Task: estimate the TASK result for CrAg₃Te₄ (P4̄3m) (in the CrAg₃Se₄ lattice).
Answer: net magnetic moment μ 0.2 μB per atom

Task: estimate the OFR2 result for TaCo₂ (Fd3̄m) (FM).
Answer: ΔH_f -0.2 eV/atom

Q: What does PET-OMat-S (machine-learned potential) give for Sc2Cu2Al (Immm)?
A: The ΔH_f is -0.4 eV/atom.

Q: What does GW (G0W0 from r2SCAN) give for HIrS₂ (Pmn2₁)?
A: The theoretical E_g^dir is 1.618 eV and the median photon energy of the optical transitions is 4.602 eV.

Task: estimate the MACE-MPA-0 (machine-learned potential) result for Sn2C3 (R3m) (at 2 GPa).
Answer: atomic volume 14 Å^3/atom

Task: estimate the PBEsol result for Sr₂CuSeO₆ (I4/m) (in the Sr₂CuTeO₆ lattice).
Answer: largest local magnetic moment (spin contribution) 0.526 μ_B

Task: estimate the PBEsol result for Ru₄Pd₄Ni (I4/mmm) (under uniaxial strain of +1% in the [001] direction).
Answer: electronic DOS in a window of about ±0.2 eV centered on the Fermi energy 1.435 states/eV per atom, energy difference ΔE with respect to the unstrained lattice 1.068 meV atom⁻¹ and uniaxial stress (tension positive) 2.624 GPa

Q: What does PBEsol give for Nb₃Ru₄Al (R3̄m)?
A: The lowest optical phonon frequency at Γ (imaginary shown as negative) is 93.01 cm⁻¹.

Q: What does r2SCAN+D3(BJ)-ATM give for InAl₂B₅N₈ (P3m1) (in the GaAl₂B₅N₈ lattice)?
A: The electronic DOS in a window of about ±0.4 eV centered on the Fermi energy is 0.191 states/eV per atom.

Q: What does HSEsol give for CsRb₂TcO₄ (I4̄)?
A: The theoretical bandgap energy is 2.3 eV.

Task: estimate the PBEsol result for Mn₂HfWO₈ (Cmmm).
Answer: ΔH_f -2.3 eV/atom

Task: estimate the HSE06 result for Au₄CuIn₄ (I4̄2m).
Answer: ΔH_f -0.1 eV/atom

Task: estimate the r2SCAN result for Cu4ZrSnSe6 (Cm).
Answer: ΔH_f -0.5 eV/atom

Task: estimate the PET-OMat-S (machine-learned potential) result for Sc₄FeZnAlGa (R3m) (remark: without LO-TO splitting).
Answer: ω_max(Γ) 307 cm⁻¹

Task: estimate the LDA result for Pb₂Mn₂STe₃ (C2/m) (remark: not the ground state; doubtful: the gap is so narrow that the bands may be crossed or inverted).
Answer: theoretical bandgap energy 0.0 eV

Task: estimate the r2SCAN+D3(BJ) result for C24H28N2O4 (C2/c) (at 3 GPa).
Answer: directionally averaged hole effective mass (harmonic mean) 2.032 m_e